Simulation summary

RhIr [C2/m, No. 12], Mössbauer hyperfine parameters of 193Ir by r2SCAN → Ir quadrupole splitting -0.19 mm/s, Vzz(Ir) -1.21 ×10²¹ V/m², EFG asymmetry parameter η at the Ir site 0.40
Li3TiV3O8 [C2/m, No. 12] by r2SCAN+SOC → anisotropy constant K 0.13 MJ/m³, magnetocrystalline anisotropy energy 0.040 meV per magnetic atom
La2Pt4AuP3 [P-4m2, No. 115] by r2SCAN → absolute value of the nuclear quadrupole coupling constant of gold 101 MHz, highest NQR transition frequency for Au 50.3 MHz
Sr2OsN4 [P21/m, No. 11] by r2SCAN → Vzz(Os) 6.75 ×10²¹ V/m², EFG asymmetry parameter η at the Os site 0.88, absolute value of the nuclear quadrupole coupling constant of osmium 140 MHz, highest NQR transition frequency for Os 78.8 MHz
MgNH [P6/m, No. 175], substitutional Sc impurity at the Mg site, chemical potentials from equilibrium with the compound's decomposition products, position 6j, (x, y, z) = (0.07, 0.43, 0) by r2SCAN with HSE06 band edges (remark: further charges may be stable) → defect formation energy E^f for a mid-gap Fermi level 0.37 eV
KIBr [C2/m, No. 12] by r2SCAN+rVV10 shifted to the HSE06 gap → Abbe value 7.6
ZrSiO4 [I41/amd, No. 141], vacancy-assisted diffusion of substitutional F on O sites, zircon-type, +1 charge state by r2SCAN (remark: only the highest hops were relaxed with spin polarisation) → barrier to migration along, but not necessarily only along, [0 1 0] 4.12 eV
La2MnAgC [P4/mmm] by r2SCAN+SOC → m_orb(Mn) for M ∥ c -0.006 μB, orbital moment per Mn atom (M ∥ a) 0.003 μB
ordered Sn0.25Ge0.75O2 [Immm, No. 71], substitutional Cl impurity at the O site, Wyckoff site 4j, x = 0.5, y = 0, z = 0.31, optimal growth conditions for forming the defect by r2SCAN with HSE06 band edges (remark: further charges may be stable) → defect formation energy E^f for a mid-gap Fermi level 1.43 eV
Sb2Te2S [Pnma, No. 62] by r2SCAN+rVV10 shifted to the HSE06 gap → absorption coefficient at 589 nm from direct transitions 64 per μm
Pd6Au2Ga [P42/mnm, No. 136], Mössbauer hyperfine parameters of 197Au by r2SCAN → Au quadrupole splitting -0.52 mm/s, Vzz(Au) -4.81 ×10²¹ V/m², EFG asymmetry parameter η at the Au site 0.27
3R-MoS2 [R3m], S vacancy, site 3a at 0 0 0.42 by HSE06 → ZPL for capture of a valence-band hole (initial charge state -1) 0.75 eV, lattice reorganization energy λ (h⁺ capture, initial q = -1) 0.10 eV, mean phonon energy ħω for hole capture at q = -1 27 meV, peak emission energy Eem for hole capture at charge -1 (if radiative) 0.65 eV, FWHM at 300 K of the luminescence from hole capture by a centre of charge -1 0.17 eV
Na3GdF7 [P1, No. 1] by r2SCAN shifted to the HSE06 gap → direct absorption onset at α = 10 μm⁻¹ 2.56 eV, ideal solar cell efficiency for a 0.5 μm thick absorber with direct absorption only 11.5 %
Sr5Nb4O15 [P-3c1], electrons by r2SCAN+SOC → S (600 K, doping 1e+18 cm⁻³) -746 uV/K, S (600 K, doping 1e+19 cm⁻³) -548 uV/K, S (600 K, doping 1e+20 cm⁻³) -355 uV/K, S (600 K, doping 1e+21 cm⁻³) -181 uV/K
CdZnO2 [Pna21], Cl on O's site, site 4a at 0.1 0.14 0.41, in the growth that favours it most by r2SCAN with HSE06 band edges (remark: further charges may be stable) → defect formation energy E^f for a mid-gap Fermi level -0.68 eV
BaB2O4 [R-3c, No. 167], T = 300 K by r2SCAN → median mean free path (MFP) of heat-conducting phonons 24 nm, median τ of heat-carrying phonons 7.1 ps
Bi4As2S3 [P-3m1, No. 164] by HSE06+SOC → thermopower S (undoped, T = 900 K) 30 uV/K
R-Nb2O5, substitutional Ti impurity at the Nb site by r2SCAN with HSE06 band edges (remark: further charges may be stable) → E(+1/+2) - E_VBM 1.04 eV, E_CBM - E(+1/+2) 2.69 eV, E(-1/+1) - E_VBM 1.12 eV, E_CBM - E(-1/+1) 2.60 eV
Ba3ZnOs2O9 [P63/mmc, No. 194] by r2SCAN → Vzz(Os) 2.48 ×10²¹ V/m², EFG asymmetry parameter η at the Os site 0.03
MgMn2RuC [P4/mmm, No. 123] by r2SCAN+SOC → m_orb(Mn) for M ∥ c 0.012 μB, orbital moment per Mn atom (M ∥ a) 0.026 μB
Sr6PdAu2 [Pnnm, No. 58] by r2SCAN → Vzz(Au) 4.75 ×10²¹ V/m², EFG asymmetry parameter η at the Au site 0.39
Hf3O3N2 [Cmcm], O on N's site, in the growth that favours it most by r2SCAN with HSE06 band edges (remark: further charges may be stable) → defect formation energy E^f for a mid-gap Fermi level -0.24 eV
Sr2CaWO6 [P21/c, No. 14], substitutional Pm impurity at the Ca site, in the growth regime where the defect forms most readily by r2SCAN with HSE06 band edges (remark: further charges may be stable) → formation energy (charge 0, Fermi level at VBM) 0.55 eV
Lu2Ru0.5Ti1.5O7 [Fd-3m, No. 227], random solid solution by r2SCAN → mean Ru–O NN distance 1.99 Å, mean Ti–O NN distance 1.95 Å
Y3Pt2AuIn3 [P-62m, No. 189], Mössbauer hyperfine parameters of 197Au by r2SCAN → Au quadrupole splitting 1.62 mm/s, Vzz(Au) 15.2 ×10²¹ V/m², EFG asymmetry parameter η at the Au site 0.00
AgZn2GaO4 [I-42m], interstitial H, in equilibrium with the phases into which the crystal would decompose by r2SCAN with HSE06 band edges → formation energy (charge +1, Fermi level at VBM) -0.31 eV
La4ZnC [C2/c, No. 15] by r2SCAN → Vzz(Zn) 2.76 ×10²¹ V/m², EFG asymmetry parameter η at the Zn site 0.65, absolute value of the nuclear quadrupole coupling constant of zinc 8.15 MHz, highest NQR transition frequency for Zn 2.28 MHz, Vzz(C) -0.86 ×10²¹ V/m², EFG asymmetry parameter η at the C site 0.16
ZnS [P3m1, No. 156], electrons as charge carriers by HSE06+SOC → (PF/τ)_max (300 K) 1.8 ×10¹⁰ W/(m K² s), (PF/τ)_max (600 K) 4.7 ×10¹⁰ W/(m K² s), (PF/τ)_max (900 K) 8.1 ×10¹⁰ W/(m K² s)
Cs2RbMnH6 [I4/mmm] by r2SCAN → N(EF) 0.017 per eV per atom
ZrTi2V [P4/mmm, No. 123] by r2SCAN+SOC → anisotropy constant K 0.031 MJ/m³, magnetocrystalline anisotropy energy 0.014 meV per magnetic atom
Sc2Ir3Ga [P63/mmc] by r2SCAN → Vzz(Ir) -28.8 ×10²¹ V/m², EFG asymmetry parameter η at the Ir site 0.77
ordered Ba0.5Sr1.5Ge [Pmc21, No. 26], p-type carriers by HSE06+SOC → S (600 K, doping 1e+21 cm⁻³) 84 uV/K